Simulation summary

Crystal; Symmetry; Functional; Remark; ΔE_f [eV per atom]; experiment
hexagonal ScNiAl; #194; TPSS; doubtful: it includes the strain energy of another functional's geometry; -0.53; -
Li2BiSbO4; P2/m; DFT (PBEsol); -; -1.31; -
tetragonal ZrCo2P2; #139; DFT-LDA; doubtful: it includes the strain energy of another functional's geometry; -1.03; -
PdAuSn; I4mm; DFT (PBEsol); -; -0.32; -
AgZnSn; F-43m; DFT (PBEsol); -; 0.05; -
rhombohedral KMg4Sb3; #166; optB88-vdW; -; -0.54; -
tetragonal MnAgAu2S4; #121; DFT (r2SCAN); -; -0.19; -
rhombohedral CdSnPAs; #160; DFT (r2SCAN); -; -0.15; -
trigonal Ag2GaAlO4; #164; DFT (r2SCAN); -; -1.83; -
hexagonal Ti2Sn; #194; AM05; -; -0.40; -
tetragonal V8Ir; #139; r2SCAN+SOC; -; -0.26; -
monoclinic Pb6S3SeTe2; #12; hybrid DFT (HSE06); -; -0.52; -
orthorhombic LiNO2; #38; LAK; -; -0.89; LiNO2 (phase not stated): formation enthalpy -372.4 kJ/mol (298 K)
orthorhombic HgSiSe; #31; DFT (PBEsol); -; 0.00; -
cubic Hf3TiN; #221; WC; doubtful: it includes the strain energy of another functional's geometry; -0.77; -
tetragonal Ba4AsP; #123; DFT (PBEsol); -; -0.89; -
Zr4AuGaN2; P-6m2; MS-B86bl; -; -1.12; -
orthorhombic MgIn3Sc4Ni2; #38; DFT (PBEsol); -; -0.36; -
Fe2CoPt2Ni; P4mm; hybrid DFT (HSE06); doubtful: the cell isn't fully relaxed; -0.40; -
monoclinic CsRb3Br8; #8; PET-OMAD-S (machine-learned potential); -; -1.35; -
tetragonal CaY2InN; #123; DFT (r2SCAN); -; -1.12; -
YNiAs; P63/mmc; RPA@r2SCAN; -; -1.15; -
Sc3In2N5; R-3m; r2SCAN+rVV10; -; -1.34; -
orthorhombic Cd4S3Te; #31; DFT (PBEsol); -; -0.56; -